First-principles data

monoclinic HfO2 (P21/c), Ba on Hf's site next to Ta on Hf's site, charge 0, spin 1/2, about C1 symmetry, nucleus: Hf with 7 O at 1.97 to 2.45 Å, 2.27 Å from the atom with the most spin by HSE06 (remark: this charge is never the stable one) → net spin on the atom (in its Voronoi cell) -0.013 electrons, net s spin on the atom (in its PAW sphere) -0.001 electrons, net p spin on the atom (in its PAW sphere) -0.001 electrons, net d spin on the atom (in its PAW sphere) -0.012 electrons
4H-SiC, Ag_Si center, 4H polytype, charge +1, spin 1, on the hexagonal site of Si, about C1 symmetry, nucleus: C with 3 Si at 1.85 to 1.89 Å and 1 Ag at 2.12 Å, 3.51 Å from the atom with the most spin by r²SCAN on HSE06 geometries → net spin on the atom (in its Voronoi cell) 0.261 electrons